monoclinic C₂₀H₈N₂S₄ in P2₁/c by r²SCAN+rVV10 -> calculated VBM–CBM gap 2.09 eV